At the MACE-MPA-0 (machine-learned potential) level, AuCo₄Ta (F4̄3m) shows a G_Hill of 85.10 GPa, a VRH-averaged elastic modulus E of 227.6 GPa, a C11 of 338.2 GPa, a C12 of 180.9 GPa, a C44 of 89.70 GPa and a νH of 0.337.
According to LDA, Y2CoNi4Si3 (P-4m2) (+2% uniaxial strain along [100]) has a density of states N(E) averaged over approximately EF ± 0.2 eV of 0.862 states/eV per atom, a spin polarisation of the electronic states near the Fermi level of -20.66 % and a largest atomic spin magnetic moment of 1.370 Bohr magnetons.
At the PBEsol level, ordered In₀.₁₂₅Ga₀.₃₇₅Al₀.₅As (C2) (under an applied pressure of 3 GPa) shows a mean atomic volume of 22.7 Å3/atom.
At the LDA level, Ni₃Ru (Pm3̄m) shows a mean atomic volume of 10.8 Å3/atom.